{"formula": "Cd₂Zn₂Pt₄La₃", "sg": "No. 44", "xc": "BEEF-vdW", "density of electronic states g(E) within roughly 0.4 eV on either side of the Fermi level [states/eV per atom]": 0.542}